DFT results

Q: What does BEEF-vdW give for the ScBiS3(1 0 0) surface (P2_1/m) (6.1 Å slab)?
A: The calculated band gap Eg is 1.6 eV.

Task: estimate the LDA result for CoGaGe (P4/nmm) (remark: doubtful).
Answer: elastic tensor component C44 79.07 GPa, Poisson's ratio (Voigt–Reuss–Hill average) 0.259, polycrystalline P-wave velocity 5.370 km/s, transverse elastic wave velocity in the polycrystal 3.064 km/s and Debye temperature from elastic constants 426.0 K

Q: What does r²SCAN give for the ScHf2Zr4(11-20) surface (R-3m) (6.4 Å slab)?
A: The average DOS within approximately ±0.2 eV of the Fermi level is 1.034 states/eV per atom.

Task: estimate the v2-sregTM result for the CaCuO2(1 1 0) surface (Cmmm) (18.9 Å slab).
Answer: average DOS within approximately ±0.2 eV of the Fermi level 0.441 states/eV per atom

Q: What does HSE06 give for a neutral scandium antisite on the aluminum site (Sc_Al) (site 2 of 2) in ordered Sc0.2In0.4Al0.4N (Cm) (30 atoms per supercell, pure elements as reference) (remark: doubtful: it includes the strain energy of another functional's geometry)?
A: The E_form is -1.9 eV.

Q: What does GGA-PBEsol give for a neutral H interstitial in KGdTe2 (R-3m) (28-atom cell)?
A: The M_tot per cell is 48 μB and the maximum spin magnetic moment on a single atom is 6.940 μB.

Q: What does OFR2 give for the neutral silicon self-interstitial (Si_i) in TaSi2C3 (Cm) (36 atoms/cell)?
A: The average DOS within approximately ±0.4 eV of the Fermi level is 0.190 states/eV per atom.

Q: What does HSE06 give for a neutral Ag-on-Bi antisite in Pd6AgBi (P4/mmm) (32-atom cell, from the pure elements) (remark: doubtful: it includes the strain energy of another functional's geometry)?
A: The E_form is 1.9 eV.